Computed values

According to r²SCAN on HSE06 geometries, interstitial Tc in diamond cubic Si [Fd-3m] (charge 0, spin 1/2, about D2d symmetry, nucleus: Si with 4 Si at 2.36 Å, 6.08 Å from the atom with the most spin, mean of 8 alike) (remark: sensitive to the k-mesh) has a spin density integrated over the atom's Voronoi cell of 0.005 electrons.